Calculated properties

Within MACE-MPA-0 (machine-learned potential), Nb₃V₅Pd (#44) is found to have a transverse acoustic velocity v_T in polycrystalline form of 2.230 km/s and a θ_D^el of 303.2 K. A neutral Sr-on-Na antisite (site 1 of 2) in Na2SrSnCl6 (R3) (30-atom cell, from the pure elements) was studied in DFT (PBEsol), where its E_form equals -0.55 eV.